At the optB88-vdW//rev-vdW-DF2 level, the CH3C(CH3)N + O → CH3C(CH2)N + OH reaction with all species adsorbed on Mo(111) (remark: not checked against measurements) shows a reaction energy (each species adsorbed separately) of 0.16 eV.
At the RPBE//rev-vdW-DF2 level, *CH3C(C)C(CH2)CH3 → *CH3C(C)C(CH)CH3 + *H over Ru(0001) (remark: not checked against measurements) shows a reaction energy (each species adsorbed separately) of -0.53 eV.